{"formula": "RbKMnF6", "sg": "F-43m", "case": "(110) face, 5.9 Å thin film", "xc": "DFT-PBEsol", "net spin moment [Bohr magnetons per atom]": 0.3}
{"formula": "IrCoNiAl3", "sg": "Amm2", "xc": "DFT-PBEsol", "net spin moment [Bohr magnetons per atom]": 0.0}
{"formula": "Ir3Co4Pt", "sg": "P4mm", "case": "(110) face, 7.5 Å thin film", "xc": "DFT-HSE06", "net spin moment [Bohr magnetons per atom]": 1.5}
{"formula": "MgRuCoGe", "sg": "F-43m", "case": "(110) surface, 6.3 Å film", "xc": "DFT-HSE06", "remark": "doubtful: the cells may be in different spin or electronic states, so their differences needn't come from the stated change", "net spin moment [Bohr magnetons per atom]": 0.4}